Calculated properties

formula & case & method & remark & relative energy of substitutional Mn, referenced to the most stable Mn state there [eV] & relative energy of the substitutional Mn–vacancy pair on Cu sites, referenced to the most stable Mn state there [eV] \\
\hline
manganese diffusion in the Cu lattice & - & RPBE & the same calculation in r2SCAN missed its lab check & 0.00 & 1.00 \\
manganese diffusion along the coincidence-site-lattice interface between copper (111) and nitrogen-terminated TiN(111) & matched at 4:3 surface cells, rotated by 30°, TiN strained by -2.4% and -2.4% & PBEsol & the same calculation in r2SCAN missed its lab check; an idealized interface & 0.00 & 0.39 \\